Task: estimate the CCSD(T)//ωB97X-D3(BJ) result for gaseous CF2CFCF2 (name: pentafluoroallyl radical) (remark: not checked against measurements).
Answer: IP_vert 8.16 eV, EA_v 0.17 eV and vertical detachment energy of the anion 2.41 eV

Task: estimate the ωB97M-V//ωB97X-D3(BJ) result for gaseous InF3(py) (name: trifluoro(pyridine)indium) (remark: not checked against measurements).
Answer: IP_vert 11.01 eV, adiabatic ionization energy (cation is a weakly bound complex of fragments) 10.41 eV, EA_v 0.72 eV, AEA 1.30 eV and vertical detachment energy of the anion 1.69 eV

Task: estimate the r2SCAN-D4//ωB97X-D3(BJ) result for gaseous CoF(CO)2 (name: dicarbonylfluorocobalt) (remark: not checked against measurements).
Answer: IP_vert 9.48 eV, adiabatic IP 9.07 eV, AEA 2.06 eV and vertical detachment energy of the anion 2.16 eV

Task: estimate the PBE0-D3(BJ)//ωB97X-D3(BJ) result for gaseous SiMe(OMe)3 (name: trimethoxy(methyl)silane) (remark: not checked against measurements).
Answer: IP_vert 9.81 eV and adiabatic IP 9.19 eV

Q: What does r2SCAN-D4//ωB97X-D3(BJ) give for gaseous AlMe2(OH2) (name: aquadimethylaluminium) (remark: not checked against measurements)?
A: The IP_vert is 6.16 eV, the adiabatic IP is 5.07 eV, the EA_v is 0.18 eV, the AEA to a weakly bound anionic complex of fragments is 0.61 eV and the vertical detachment energy of the anion (weakly bound fragments) is 1.36 eV.

Task: estimate the PBE0-D3(BJ)//ωB97X-D3(BJ) result for gaseous Mo(NtBu)2(NH2)2 (name: diamidobis(tert-butylimido)molybdenum) (remark: not checked against measurements).
Answer: IP_vert 7.69 eV, adiabatic IP 7.21 eV, AEA 0.29 eV and vertical detachment energy of the anion 1.58 eV

Task: estimate the CCSD(T)//ωB97X-D3(BJ) result for gaseous Y(SH)3 (name: tris(sulfanyl)yttrium) (remark: not checked against measurements).
Answer: IP_vert 9.84 eV, adiabatic IP 8.90 eV, EA_v 1.12 eV, AEA 1.38 eV and vertical detachment energy of the anion 1.70 eV

Q: What does CCSD(T)//ωB97X-D3(BJ) give for gaseous SnMe2F (name: fluorodimethyltin) (remark: not checked against measurements)?
A: The IP_vert is 8.05 eV, the adiabatic IP is 7.08 eV, the EA_v is 1.56 eV, the AEA is 2.17 eV and the vertical detachment energy of the anion is 2.56 eV.

Task: estimate the B2GP-PLYP-D3(BJ)//ωB97X-D3(BJ) result for gaseous Ru(CO)4(CNMe) (name: tetracarbonyl(methyl isocyanide)ruthenium) (remark: not checked against measurements).
Answer: IP_vert 8.01 eV, adiabatic IP 7.09 eV, AEA to a weakly bound anionic complex of fragments 0.66 eV and vertical detachment energy of the anion (weakly bound fragments) 2.93 eV

Task: estimate the B2GP-PLYP-D3(BJ)//ωB97X-D3(BJ) result for gaseous SiFCl3 (name: trichlorofluorosilane).
Answer: IP_vert 12.02 eV, adiabatic IP 11.63 eV and AEA 0.55 eV

Q: What does PBE0-D3(BJ)//ωB97X-D3(BJ) give for gaseous Ni(CO)3(PF3) (name: tricarbonyl(trifluorophosphine)nickel) (remark: not checked against measurements; the double hybrid and the other functionals disagree)?
A: The IP_vert is 8.74 eV and the adiabatic IP is 8.13 eV.

Task: estimate the ωB97M-V//ωB97X-D3(BJ) result for gaseous YMe (name: methylyttrium) (remark: not checked against measurements).
Answer: IP_vert 6.18 eV and adiabatic IP 6.17 eV